Simulation summary

r²SCAN+rVV10 gives the reaction C6H15OSi* + H2 → C6H16OSi + H* at a full inhibitor layer of butyl(dimethylamino)dimethylsilane (bound by SiMe2(nBu)(NMe2) + H* → SiC6H15* + C2H7N; 2.7 per nm²) on a-Al$_{2}$O$_{3}$ (7.2 OH/nm²) (1.11 nm² cell) (remark: one patch of a glass that a learned potential made; the slab has a lower form) a Bader charge on the reacting Al atom in the transition state of 2.58 e and a Bader charge on the reacting O atom in the transition state of -1.53 e.